DFT results

We ran r²SCAN+rVV10 on perovskite BaTiO3 with 6 Nd for Ba and 6 Al for Ti in 8 formula units (one quasi-random cell, stress-free, space group Ama2, pseudocubic axes a ≤ b ≤ c) (remark: not checked against measurements; includes local shifts around the defects) and found that its average polar displacement of Ti along a is 0.000 Å, its polar displacement parallel to b averaged over titanium sites is 0.018 Å, its site-averaged Ti polar displacement δc is 0.018 Å and its ionic polarization P_ion (nominal charges) is 1.0 μC/cm².
We ran DFT (LDA) on RP Ba5Ti4O13 (stress-free, space group Fmm2, the ideal Ruddlesden-Popper cell's axes a ≤ b) (remark: not checked against measurements) and found that its average polar displacement of Ti along a is 0.067 Å, its polar displacement parallel to b averaged over titanium sites is 0.067 Å and its site-averaged Ti polar displacement δc is 0.000 Å.
When (La, Al) co-doped Ruddlesden-Popper Sr5Ti4O13 (1 La on Sr sites and 1 Al on Ti sites per 2 formula units) (minimum-energy arrangement found, unstressed, space group C2, Ruddlesden-Popper parent axes a ≤ b) is calculated with DFT (LDA) (remark: not checked against measurements; functionals disagree on whether it's polar; its symmetry isn't settled; includes local shifts around the defects), the average polar displacement of Ti along a is 0.000 Å, the polar displacement parallel to b averaged over titanium sites is 0.000 Å and the site-averaged Ti polar displacement δc is 0.003 Å.
When perovskite-phase BaTiO3 with Pb occupying 1 of the Ba sites in 8 formula units (fully relaxed, R3m, pseudocubic setting, a ≤ b ≤ c) is calculated with DFT-PBEsol (remark: not checked against measurements; includes local shifts around the defects), the average polar displacement of Ti along a is 0.105 Å, the polar displacement parallel to b averaged over titanium sites is 0.105 Å and the site-averaged Ti polar displacement δc is 0.105 Å.
When TiO2:In,Mo (rutile, 2 In_Ti + 1 Mo_Ti in 16 f.u.) (lowest-energy configuration found, relaxed to zero stress, space group P1, parent rutile axes with a ≤ b) is calculated with DFT-PBEsol (remark: not checked against measurements; the rutile cell can't hold a distortion that may lower it; undoped rutile TiO2 comes out much too soft; includes local shifts around the defects), the average polar displacement of Ti along a is 0.028 Å, the polar displacement parallel to b averaged over titanium sites is 0.040 Å, the site-averaged Ti polar displacement δc is 0.044 Å and the ionic polarization P_ion (nominal charges) is 12.7 μC/cm².
When layered perovskite Sr5Ti4O13 (Ruddlesden-Popper) with 2 La and 2 Na in place of Sr for every 2 formula units (lowest arrangement found, stress-free, space group Cc, the ideal Ruddlesden-Popper cell's axes a ≤ b) is calculated with DFT-PBEsol (remark: not checked against measurements; its symmetry isn't settled; includes local shifts around the defects), the average polar displacement of Ti along a is 0.007 Å, the polar displacement parallel to b averaged over titanium sites is 0.007 Å and the site-averaged Ti polar displacement δc is 0.006 Å.
We ran DFT-PBEsol on perovskite CaTiO3 with 2 Na for Ca and 2 Nb for Ti in 8 formula units (one quasi-random cell, stress-free, space group P1, pseudocubic axes a ≤ b ≤ c) (remark: not checked against measurements; the perovskite cell's tilts and polarity may come from its cation order; includes local shifts around the defects) and found that its average polar displacement of Ti along a is 0.012 Å, its polar displacement parallel to b averaged over titanium sites is 0.046 Å and its site-averaged Ti polar displacement δc is 0.110 Å.
We ran r²SCAN+rVV10 on TiO2:Zn,Sb (rutile, 1 Zn_Ti + 2 Sb_Ti in 16 f.u.) (lowest-energy configuration found, relaxed to zero stress, space group P1, parent rutile axes with a ≤ b) (remark: not checked against measurements; the rutile cell can't hold a distortion that may lower it; functionals disagree on whether it's polar; its symmetry isn't settled; undoped rutile TiO2 comes out much too soft; includes local shifts around the defects) and found that its average polar displacement of Ti along a is 0.026 Å, its polar displacement parallel to b averaged over titanium sites is 0.013 Å and its site-averaged Ti polar displacement δc is 0.002 Å.
When BaTiO3 (perovskite, 8 f.u.) with 1 Bi-for-Ba and 1 Li-for-Ba substitutions (most favorable arrangement found, cell and ions relaxed, space group P4mm, referred to pseudo-cubic axes a ≤ b ≤ c) is calculated with r²SCAN+rVV10 (remark: not checked against measurements; includes local shifts around the defects), the average polar displacement of Ti along a is 0.000 Å, the polar displacement parallel to b averaged over titanium sites is 0.000 Å and the site-averaged Ti polar displacement δc is 0.244 Å.